First-principles data

EV93 gives monoclinic Lu2TaNbO8 (space group P2, monoclinic) a reciprocal of the direction-averaged inverse hole effective mass of 1.895 m0.
PBEsol predicts that tetragonal BaWS4 (space group I41/a, tetragonal) has a reciprocal of the direction-averaged inverse hole effective mass of 1.227 m0.
r2SCAN gives Rb2TaSI5 (space group I4mm) (remark: doubtful) a reciprocal of the direction-averaged inverse hole effective mass of 0.849 m0.
r2SCAN+D4 predicts that orthorhombic Ca4NPSe (space group Cmcm, orthorhombic) has a reciprocal of the direction-averaged inverse hole effective mass of 0.394 m0.
PBEsol gives trigonal NaRhS2 (space group P-3m1, trigonal) a reciprocal of the direction-averaged inverse hole effective mass of 1.280 m0, a polycrystalline shear modulus in the Voigt-Reuss-Hill approximation of 37.39 GPa, a Young's modulus (Voigt–Reuss–Hill average) of 95.96 GPa, a C11 of 153.9 GPa and a C12 of 57.49 GPa.
r2SCAN gives orthorhombic Ca4SeTe3 (space group Cmmm, orthorhombic) a reciprocal of the direction-averaged inverse hole effective mass of 0.395 m0, a polycrystalline shear modulus in the Voigt-Reuss-Hill approximation of 28.27 GPa, a Young's modulus (Voigt–Reuss–Hill average) of 69.40 GPa, a Poisson's ratio (Voigt–Reuss–Hill average) of 0.228 and a polycrystalline longitudinal sound velocity of 4.386 km/s.
PBEsol gives tetragonal SrCu2SiS4 (space group I-42m, tetragonal) (remark: doubtful) a reciprocal of the direction-averaged inverse hole effective mass of 0.692 m0.
PBEsol predicts that PbSiS4 (space group I-4) has a reciprocal of the direction-averaged inverse hole effective mass of 0.617 m0, a polycrystalline shear modulus in the Voigt-Reuss-Hill approximation of 9.36 GPa, a Young's modulus (Voigt–Reuss–Hill average) of 23.35 GPa, a C11 of 28.06 GPa and a C12 of 0.64 GPa.
r2SCAN predicts that MgZn5SSe5 (space group Cm) has a reciprocal of the direction-averaged inverse hole effective mass of 0.454 m0.
vdW-DF gives tetragonal Ca4AsS2Cl (space group I4/mmm, tetragonal) a reciprocal of the direction-averaged inverse hole effective mass of 0.582 m0.
PBEsol gives triclinic InBi2AsTa4O16 (space group P1, triclinic) (remark: doubtful) a reciprocal of the direction-averaged inverse hole effective mass of 3.396 m0.
r2SCAN gives rhombohedral CsLaO2 (space group R3m, rhombohedral) (remark: doubtful) a reciprocal of the direction-averaged inverse hole effective mass of 2.982 m0.
r2SCAN predicts that Ag2SbAlTe4 (space group I-4) has a reciprocal of the direction-averaged inverse hole effective mass of 0.448 m0.
OFR2 gives Cd2SiGeP4 (space group I-4) a reciprocal of the direction-averaged inverse hole effective mass of 0.254 m0.
SCAN predicts that monoclinic sodium lanthanum titanate (NaLaTi2O6) (space group C2/m, monoclinic) has a reciprocal of the direction-averaged inverse hole effective mass of 2.366 m0.
PBEsol gives monoclinic Na6Al2As3P (space group Cm, monoclinic) (remark: doubtful: two programs disagree under PBEsol) a reciprocal of the direction-averaged inverse hole effective mass of 1.491 m0.
BEEF-vdW gives MgAs4 (space group P21/c) (remark: doubtful: the gap is so narrow that the bands may be inverted) a reciprocal of the direction-averaged inverse hole effective mass of 0.293 m0.
HLE17 predicts that cubic SrCaAgSb (space group F-43m, cubic) (remark: doubtful: the gap is so narrow that the bands may be inverted) has a reciprocal of the direction-averaged inverse hole effective mass of 0.111 m0.
r2SCAN+D3(BJ) gives monoclinic Hf3TeS2H3Br3 (space group Cm, monoclinic) a reciprocal of the direction-averaged inverse hole effective mass of 0.785 m0, a highest Γ-point phonon frequency of the simulation cell of 1269 cm⁻¹ and an E_mix (ref. HfSHBr and HfTeHBr, both R3m) of 2.442 meV atom⁻¹.
HSE06 predicts that tetragonal CdMg3O4 (space group P-4m2, tetragonal) (remark: doubtful) has a reciprocal of the direction-averaged inverse hole effective mass of 1.448 m0.
LDA gives rhombohedral nickel metasilicate (NiSiO3) (space group R3c, rhombohedral) a reciprocal of the direction-averaged inverse hole effective mass of 2.915 m0 and a largest atomic spin magnetic moment of 1.493 μ_B.
r2SCAN gives tetragonal SrB2C2 (space group I4/mcm, tetragonal) a reciprocal of the direction-averaged inverse hole effective mass of 0.517 m0, a polycrystalline shear modulus in the Voigt-Reuss-Hill approximation of 98.40 GPa, a Young's modulus (Voigt–Reuss–Hill average) of 237.5 GPa, a C11 of 380.6 GPa and a C12 of 192.9 GPa.
r2SCAN predicts that tetragonal Cs2SrCaI2Br4 (space group I4/mmm, tetragonal) (remark: doubtful) has a reciprocal of the direction-averaged inverse hole effective mass of 1.343 m0.
r2SCAN+rVV10 gives CdHg2ZnS4 (space group R3m) a reciprocal of the direction-averaged inverse hole effective mass of 0.209 m0.
r2SCAN predicts that In4AlP3Sb2 (space group Imm2) has a reciprocal of the direction-averaged inverse hole effective mass of 0.122 m0.
MGGAC gives Cd2Mg2STe3 (space group Amm2) a reciprocal of the direction-averaged inverse hole effective mass of 0.448 m0.
PBEsol gives tetragonal BaSrZnN2 (space group I4mm, tetragonal) a reciprocal of the direction-averaged inverse hole effective mass of 0.674 m0, a polycrystalline shear modulus in the Voigt-Reuss-Hill approximation of 28.81 GPa, a Young's modulus (Voigt–Reuss–Hill average) of 75.15 GPa, a C11 of 102.2 GPa and a C12 of 30.97 GPa.
r2SCAN gives tetragonal Li2Cu2TiS4 (space group I-42m, tetragonal) a reciprocal of the direction-averaged inverse hole effective mass of 0.926 m0.
AM05 predicts that tetragonal BeAl2SiAs4 (space group I-42m, tetragonal) has a reciprocal of the direction-averaged inverse hole effective mass of 0.242 m0.
rMGGAC predicts that Ga2AlN2P (space group Imm2) has a reciprocal of the direction-averaged inverse hole effective mass of 0.455 m0.
PBEsol+D3(BJ) predicts that monoclinic NaH2I (space group P21/m, monoclinic) (remark: doubtful) has a reciprocal of the direction-averaged inverse hole effective mass of 1.155 m0.
TASK predicts that Sb2S2Se (space group R-3m) (remark: doubtful) has a reciprocal of the direction-averaged inverse hole effective mass of 1.971 m0.